Computed values

## Cs$_{3}$IrF$_{6}$ (C2/m, #12), neutral F$_{i}$ center, 30-atom cell, from the pure elements
PBEsol results
ΔE$_{f}$: -2.29 eV

## Pb$_{2}$AsI (R3m, #160), neutral V$_{I}$ center, 28-atom cell, from the pure elements
PET-MAD-S 1.6 (machine-learned potential) results
ΔE$_{f}$: 2.23 eV

## YGa$_{6}$ (P4/nbm, #125), neutral Y$_{Ga}$ center (5-fold site), 28-atom cell, Ga-rich
r2SCAN results
remark: doubtful
ΔE$_{f}$: 3.53 eV

## B$_{5}$P$_{2}$As$_{2}$Sb (R3m, #160), neutral H$_{i}$ center, 30-atom cell, from the pure elements
PBEsol+D3(BJ) results
remark: doubtful: it includes the strain energy of another functional's geometry
ΔE$_{f}$: 1.32 eV

## K$_{2}$PbZrTe$_{4}$ (P2/m, #10), neutral Pb$_{Te}$ center (next to 3 K, 1 Pb and 2 Zr), 32-atom cell, from the pure elements
LDA results
remark: doubtful: it includes the strain energy of another functional's geometry
ΔE$_{f}$: 2.57 eV

## SrZn2AlSi (I4mm), neutral Sr vacancy, 25-atom cell, from the pure elements
HSE06 results
remark: doubtful: it includes the strain energy of another functional's geometry
ΔE$_{f}$: 3.18 eV

## Ti$_{5}$Al$_{2}$N$_{3}$ (R$\bar{3}$m, #166), neutral Ti$_{i}$ center, 40-atom cell, from the pure elements
OFR2 results
remark: doubtful: it includes the strain energy of another functional's geometry
ΔE$_{f}$: 4.25 eV

## Y$_{4}$RuNi$_{3}$ (P4/mmm, #123), neutral Ru$_{Ni}$ center (site 1 of 2), 32-atom cell, from the pure elements
N12 results
remark: doubtful: it includes the strain energy of another functional's geometry
ΔE$_{f}$: 0.08 eV